DFT results

Q: What does HSE06 give for NiAs-type cobalt(II) sulfide (P63/mmc)?
A: The computed band gap Eg is 0.0 eV.

Q: What does MACE-MPA-0 (machine-learned potential) give for Pd1 Sc1 Y1 (Pnma)?
A: The cell volume per atom is 23 Å³/atom.

Q: What does PBEsol give for the (110) surface plane of Co1 Hf1 In1 Ir1 (F-43m) (film 9.0 angstroms in thickness)?
A: The surface energy σ is 1.8 J m-2.

Q: What does LDA give for A15 Mo3Ge?
A: The electronic density of states near the Fermi level (within about 0.4 eV) is 0.509 states/eV per atom.